formula  space group  system  functional  remark  total magnetic moment per atom [μ_B/atom]
trigonal Sm6O6TeS2  No. 162  -  PBEsol  -  2.00
trigonal NiMn2O8  No. 147  120-degree spiral spin configuration  rev-vdW-DF2  -  0.00
CaCrMoO6  Cm  -  HSE06  -  0.22
tetragonal C4H12Cl2CoN20  No. 104  at p = 16 GPa  DD-RSH-CAM  -  0.03
TiCr2S6  C2/m  +1.5% uniaxial strain along [010]  r2SCAN+rVV10  -  0.50
trigonal Cu2Co  No. 164  -  LAK  -  0.61
monoclinic C2CuN2Se2  No. 12  at p = 2 GPa  HSE03  doubtful  0.14
tetragonal Ru2Co3  No. 123  -  r2SCAN+rVV10  -  1.08
RuAlO4  P21/c  -  PBEsol  -  0.11
rhombohedral TaNi2YO6  No. 146  at the lattice parameters of ScNi2TaO6  TASK  -  0.00
tetragonal MnLaBaO4  No. 107  -  SCAN  -  0.57
orthorhombic SnNi8Gd2Ge  No. 71  -  HSE06  -  1.36
triclinic C14H8Fe2N6O4S4  No. 2  at p = 8 GPa  r2SCAN+SOC  -  0.05
tetragonal CoRuSi  No. 129  (001)-plane biaxial strain: +3%, cell clamped out of plane  r2SCAN  -  0.56
Mo2Ta2S5Te3  P3m1  -  r2SCAN+rVV10  doubtful: the run may have ended in a false, metastable or unconverged electronic or spin state  0.06
cubic GaRuCaBaO6  No. 216  -  SCAN  not the ground state  0.30
tetragonal NiMn  No. 123  at the lattice parameters of MnPd  rSCAN  -  0.00
orthorhombic CoIr3  No. 44  up-up-down spin configuration  r2SCAN  -  0.27
tetragonal PdUSb2  No. 129  -  PBEsol  not the ground state  0.42
trigonal WMnCaO6  No. 149  -  BEEF-vdW  -  0.33
CaCu5-type lanthanum pentanickel  No. 191  -  r2SCAN  -  0.29
orthorhombic VPbS3  No. 36  alternating spin-up and spin-down (001) planes  HSE06  -  0.00
tetragonal Fe3MnHf4  No. 123  at p = 8 GPa  optPBE-vdW  -  0.00
tetragonal Ni5Mn4  No. 139  (001)-plane biaxial strain: -3%  r2SCAN  not the ground state  2.00
cubic SnCoTiLi  No. 216  at the lattice parameters of LiTiRhSn  DD-r2SCANH  -  0.00
full-Heusler ZrCo2Ga  Fm-3m  +1% biaxial strain in the (001) plane  r2SCAN  -  0.26
tetragonal uranium diantimonide  No. 129  +1.5% [100] uniaxial strain, lateral dimensions fixed  WC  -  0.00
Sc3CoAg2  P4/mmm  -  LDA  -  0.00
tetragonal CoGdGe3  No. 107  -  r2SCAN  -  1.39
orthorhombic Ag5Mn  No. 65  -  HISS  -  0.79
tetragonal cobalt(III) oxyfluoride  No. 92  ↑↑↓↓  PBEsol  -  0.00
cubic TcMnF6  No. 225  alternating spin-up and spin-down (001) planes  TASK  -  0.00